Compound & Space group & System & Functional & Remark & Substitution energy [eV] \\
\hline
Zn$_3$AgBa$_2$ & No. 69 & Au$_{Ag}$ center, 1 in 4 & mBEEF & doubtful: it includes the strain energy of another functional's geometry & -0.98 \\
V2GaC & P63/mmc & Ru substituting for V, 1 in 16 & BEEF-vdW & doubtful: it includes the strain energy of another functional's geometry & 1.32 \\
BiScS$_3$ & No. 11 & Sb$_{S}$ center (next to 3 Bi), 1 in 24 & LDA & doubtful: it includes the strain energy of another functional's geometry & 1.72 \\
In$_2$Se$_5$ & No. 1 & S$_{Se}$ center (site 4 of 5), 1 in 20 & rVV10 & - & -0.14 \\
D88 Ti$_5$Si$_3$ & - & Sb$_{Si}$ center, 1 in 18 & PET-MAD-S 1.6 (machine-learned potential) & - & 0.87 \\
1T-HfTe2 & P-3m1 & K substituting for Hf, 1 in 9 & PET-OMat-S (machine-learned potential) & doubtful: it includes the strain energy of another functional's geometry & 2.73 \\
CuPd$_2$La$_2$ & No. 12 & Mn$_{Cu}$ center, 1 in 6 & r²SCAN & - & 0.12 \\
AlRh$_3$ & No. 139 & Pb$_{Al}$ center, 1 in 8 & r²SCAN & - & 2.42 \\
Al$_3$Ga$_5$N$_6$P$_2$ & No. 8 & Ge$_{P}$ center (next to 3 Al and 1 Ga), 1 in 4 & GGA-PBEsol & doubtful & 2.29 \\
MnYbSb$_2$ & No. 129 & Cd$_{Sb}$ center (8-fold site), 1 in 16 & GGA-PBEsol & doubtful & 0.06 \\
cotunnite HfO2 & Pnma & Ru substituting for Hf, 1 in 8 & LDA & doubtful: it includes the strain energy of another functional's geometry & 9.95 \\
alpha-GeTe & No. 160 & Co$_{Ge}$ center, 1 in 16 & BEEF-vdW & doubtful: it includes the strain energy of another functional's geometry & 1.39 \\
Cd$_2$SSe & No. 25 & Ga$_{Cd}$ center (site 5 of 6), 1 in 16 & LDA & doubtful: it includes the strain energy of another functional's geometry & 0.53 \\
Pd$_2$Si & No. 157 & Sb$_{Pd}$ center (4-fold site), 1 in 18 & GGA-PBEsol & - & 3.67 \\
MoK$_2$O$_2$S$_2$ & No. 15 & Te$_{S}$ center, 1 in 8 & SOGGA & doubtful: it includes the strain energy of another functional's geometry & 1.15 \\
alpha-P$_3$N$_5$ & No. 15 & C$_{N}$ center (site 2 of 3), 1 in 20 & HSE & - & 3.76 \\
tetragonal Cu$_3$AsS$_4$ & - & Au$_{As}$ center, 1 in 4 & HSE & - & 2.80 \\
chalcopyrite CuAlSe$_{2}$ & I$\bar{4}$2d & boron substitutional on copper, 1-in-8 replacement & BEEF-vdW & doubtful: it includes the strain energy of another functional's geometry & 4.28 \\
tetragonal TiSrO$_3$ & - & Mg$_{Ti}$ center, 1 in 8 & GAM & - & 5.08 \\
Ta3Mo2 & I4/mmm & V substituting for Mo, 1 in 10 & HSE & - & 0.48 \\
V$_2$Nb$_3$CN$_4$ & No. 156 & Bi$_{Nb}$ center (site 1 of 3), 1 in 12 & PET-OMAD-S (machine-learned potential) & - & 6.80 \\
In$_2$Se & No. 12 & Cd$_{In}$ center (next to 4 In and 2 Se), 1 in 16 & GGA-PBEsol & - & 0.05 \\
In3GaBi4 & P-43m & Sn substituting for Ga, 1 in 4 & LDA & doubtful: it includes the strain energy of another functional's geometry & -0.10 \\
La$_3$Ba$_5$S$_8$ & No. 166 & Cs$_{Ba}$ center (site 2 of 3), 1 in 10 & HSE & doubtful: it includes the strain energy of another functional's geometry & 1.91 \\
xifengite (Fe$_5$Si$_3$) & - & In$_{Fe}$ center (15-fold site), 1 in 20 & PET-OMat-S (machine-learned potential) & - & 1.89 \\
Ga$_4$NP$_2$Sb & No. 25 & Te$_{Sb}$ center, 1 in 4 & r2SCAN+SOC & - & -0.26 \\
A15 CoV$_3$ & - & Rh$_{Co}$ center, 1 in 8 & r²SCAN & - & -0.69 \\
Sc$_6$Y$_2$O & No. 225 & N$_{O}$ center, 1 in 4 & SevenNet-l3i5 (machine-learned potential) & - & 2.25 \\
InSnSb2 & R-3m & Ga substituting for In, 1 in 7 & optB86b-vdW & doubtful: it includes the strain energy of another functional's geometry & 0.13 \\
Sc$_4$Sb$_3$Se & No. 25 & S$_{Se}$ center, 1 in 4 & GGA-PBEsol & - & -0.16 \\
Zr$_2$ScAs & No. 63 & Sb$_{As}$ center, 1 in 6 & MS1 & doubtful: it includes the strain energy of another functional's geometry & 1.03 \\
GaCuMg$_2$S$_4$ & No. 121 & As$_{S}$ center, 1 in 16 & SevenNet-0 (machine-learned potential) & - & 1.97 \\